DFT results

1. monoclinic HgAu2SnSe3S (space group #8): r²SCAN+rVV10 volume per atom 26.0 Å³/atom
2. Sc2CS (space group R-3m): r2SCAN meta-GGA volume per atom 15.3 Å³/atom
3. B4C (space group Cm): HSE06 hybrid DFT calculated VBM–CBM gap 3.79 eV [observed: B4C (icosahedral, R-3m): band gap = 2.0 eV]
4. ZrNb2Te6 (space group P-31m), (0001) surface: rev-vdW-DF2 WF 4.92 eV